Calculated properties

| crystal | case | method | remark | result |
|---|---|---|---|---|
| m-HfO2 (100) slab in vacuum (P21/c, 6 cation layers) | with 4 H2O taken up on each face per 27 Å² cell | LDA on r2SCAN+rVV10 geometries | the same calculation in r2SCAN+rVV10 missed its lab check | specific surface energy (mean of both faces, relative to the crystal and free H2O at 0 K) -1.70 J/m^2; adsorption energy per H2O relative to the bare film (negative if favorable) -1.587 eV |
| unsupported 12-cation-layer (001) slab cleaved from ferroelectric o-Hf0.5Zr0.5O2 (Pca21) | polar axis c, Hf and Zr in alternate planes, 1×2 cell, with 1 × (O²⁻ added on the positive face and O²⁻ taken off on the negative face) per 53 Å² cell | LDA on r2SCAN+rVV10 geometries | not checked against measurements | specific surface energy (mean of both faces) 2.13 J/m^2; relative energy ΔE referenced to monoclinic P21/c bulk 337.3 meV per cation; energy of the uncleaved crystal above the bulk monoclinic phase (space group P21/c) 43.9 meV per cation; vacuum level of the positively polarized surface relative to the negatively polarized surface -0.25 eV |
| free-standing (110) slab of tetragonal (P42/nmc) ZrO2 with 6 cation layers | indexed on a 3.6 × 3.6 × 5.2 Å cell, with 1 × (3 O replaced by 2 N) on each face per 26 Å² cell | PBEsol on r2SCAN+rVV10 geometries | not checked against measurements; it may have no barrier to the lower form; only metastable | specific surface energy (mean of both faces, relative to the crystal and free NH3 and H2O at 0 K) 4.54 J/m^2; E_rel w.r.t. bulk monoclinic P21/c, NH3(g) and H2O(g) at 0 K 1329.2 meV per cation; ΔE_rxn for the bare film reacting with NH3 to release H2O, per 3 O exchanged for 2 N (negative = exothermic) 4.490 eV; unsigned vacuum potential jump ΔV_vac between opposite faces 1.60 eV |